{"compound": "out-diffusion of chlorine at the (111) face of copper", "system": "2.0 Cl atoms/nm², from its most stable site 2.15 to 4.3 Å deep to that on the surface", "method": "r²SCAN+rVV10 on rescaled rev-vdW-DF2 geometries", "remark": "not checked against measurements; a whole plane shifted sideways, so it may depend on the slab's size; metastable, as a structure with a displaced host atom lies lower; the saddle leads to a state with a displaced host atom; not the effective barrier, as the route passes a lower minimum that would trap the atom", "energy of the saddle point relative to the starting site (without zero-point energy) [eV]": 0.02}
{"compound": "out-diffusion of fluorine at the (111) face of iridium", "system": "1.7 F atoms/nm², from its most stable site 2.15 to 4.3 Å deep to that on the surface", "method": "rev-vdW-DF2", "remark": "not checked against measurements; the saddle leads to a state with a displaced host atom; not the effective barrier, as the route passes a lower minimum that would trap the atom", "energy of the saddle point relative to the starting site (without zero-point energy) [eV]": 0.49}
{"compound": "nitrogen ingress at the Al/Ru-terminated (110) face of RuAl", "system": "the most weakly bound atom of an adsorbed layer of 5.3 N atoms/nm² (4 per cell), with the others left on the surface, from its most stable site up to 2.15 Å deep to that 2.15 to 4.3 Å deep", "method": "r²SCAN+rVV10 on rescaled rev-vdW-DF2 geometries", "remark": "not checked against measurements; the slab may have a lower magnetic state; not the effective barrier, as the route passes a lower minimum that would trap the atom", "energy of the saddle point relative to the starting site (without zero-point energy) [eV]": 2.12}
{"compound": "outward diffusion of N at the Si/Ti-terminated C54-TiSi2(131) surface", "system": "axes a < b < c, the most weakly bound atom of an adsorbed layer of 9.5 N atoms/nm² (7 per cell), with the others left on the surface, from its most stable site 2.15 to 4.3 Å deep to that up to 2.15 Å deep", "method": "r²SCAN+rVV10 on rescaled rev-vdW-DF2 geometries", "remark": "not checked against measurements; the layer reconstructs the surface, and other reconstructions may be lower; not the effective barrier, as the route passes a lower minimum that would trap the atom", "energy of the saddle point relative to the starting site (without zero-point energy) [eV]": 0.08}
{"compound": "P out-diffusion at Si-terminated CoSi2(111)", "system": "2.0 P atoms/nm², from its most stable site up to 2.58 Å deep to that on the surface", "method": "BEEF-vdW on rescaled rev-vdW-DF2 geometries", "remark": "not checked against measurements; the thin clean slab is slightly more stable with its upper planes slid; metastable, as a structure with a displaced host atom lies over 1 eV lower; the saddle leads to a state with a displaced host atom; not the effective barrier, as the route passes a lower minimum that would trap the atom", "energy of the saddle point relative to the starting site (without zero-point energy) [eV]": 0.12}
{"compound": "oxygen ingress at the Co/Si-terminated (100) face of CoSi", "system": "the most weakly bound atom of an adsorbed layer of 5.1 O atoms/nm² (4 per cell), with the others left on the surface, from its most stable site up to 2.15 Å deep to that 2.15 to 4.3 Å deep", "method": "rev-vdW-DF2", "remark": "not checked against measurements; magnetic, but relaxed without spin; not the effective barrier, as the route passes a lower minimum that would trap the atom", "energy of the saddle point relative to the starting site (without zero-point energy) [eV]": 2.21}
{"compound": "outward diffusion of F at the Rh(100) surface", "system": "the most weakly bound atom of an adsorbed layer of 10.4 F atoms/nm² (6 per cell), with the others left on the surface, from its most stable site up to 2.15 Å deep to that on the surface", "method": "BEEF-vdW on rescaled rev-vdW-DF2 geometries", "remark": "not checked against measurements; metastable, as a structure with another adatom moved lies lower; the saddle leads to a state with another adatom moved; not the effective barrier, as the route passes a lower minimum that would trap the atom", "energy of the saddle point relative to the starting site (without zero-point energy) [eV]": -0.01}